Computed values

crystal, space group, functional, result
CrNi4Cu, "P4/mmm, no. 123", r2SCAN meta-GGA, Cr 3d orbital occupancy per atom 5.1; Cr 3d-band center vs. E_F (occupied states) -2.31 eV; Ni 3d orbital occupancy per atom 8.8; Ni 3d-band center vs. E_F (occupied states) -2.00 eV; Cu 3d orbital occupancy per atom 9.7; Cu 3d-band center vs. E_F (occupied states) -2.97 eV
BaPdCuGa, "R3m, no. 160", r2SCAN meta-GGA, bulk modulus K 58 GPa